Calculated properties

At the r2SCAN+rVV10 level, Rb6O2Se [P31m] shows a volume of 30.2 Å³ per atom.
According to r²SCAN, Zn9Y2Ca [R-3m] has a resistivity times mean free path along worst axis of 15.3 ×10⁻¹⁶ Ω m².